| Compound | Symmetry | Theory | Average distance from the Te site to its 3 nearest neighbors [angstrom] |
|---|---|---|---|
| SnHfTe4 | C2/m | r2SCAN+D3(BJ) | 2.927 |
| ScTeBr | No. 12 | r2SCAN+D3(BJ) | 2.826 |
| WNbTe4 | P2/m | rVV10 | 2.808 |
| indium monotelluride | No. 12 | r2SCAN+D3(BJ) | 2.855 |
| Sc$_2$Te$_2$O$_6$ClF | No. 6 | r2SCAN meta-GGA | 1.868 |
| Nb$_3$SeTe$_8$ | No. 12 | r2SCAN+D3(BJ) | 2.817 |
| ordered In$_{0.5}$Ga$_{0.5}$Te | No. 8 | rev-vdW-DF2 | 2.832 |